Computed values

| Formula | System | Functional | Remark | Result |
|---|---|---|---|---|
| low-density non-crystalline InGaZnO₄ (mass density 5.53 g/cm³) | In atom (bonded to 4 O and 1 H; to 5 O without the defect; 1.86 Å from the defect) at interstitial H (charge -1; as H on metal; nearest metals Zn at 1.7 Å, In at 1.9 Å, Zn at 3.0 Å, Ga at 3.3 Å and Ga at 3.5 Å) | r²SCAN | such values missed their lab check, which had only other elements; a learned potential made the glass; usually not the lowest form at this charge | C_Q(¹¹⁵In) 146 MHz; EFG asymmetry parameter η 0.42 |
| amorphous In₂O₃ (a-In₂O₃) | In atom (bonded to 5 O and 1 H; to 6 O without the defect; 2.29 Å from the defect) at an O vacancy holding two H (charge 0; as two H on metals; the missing O was bonded to 4 In; nearest metals In at 2.0 Å, In at 2.2 Å, In at 2.3 Å, In at 2.6 Å and In at 3.7 Å) | HSE06 on r2SCAN geometries | such values missed their lab check, which had only other elements; a learned potential made the glass | C_Q(¹¹⁵In) 279 MHz |